Calculated properties

formula  system  theory  remark  instantaneous projectile kinetic energy [eV]
pristine (100) facet of MgO  one impact of a neutral 35 eV Ar atom, incident along the normal, on a line that passes 1.09 Å from O at the top and 1.11 Å from Mg at the top, slab at 0 K, at the moment of the greatest force on the projectile  r²SCAN molecular dynamics  the total energy wasn't well conserved; one trajectory, not a mean  15.66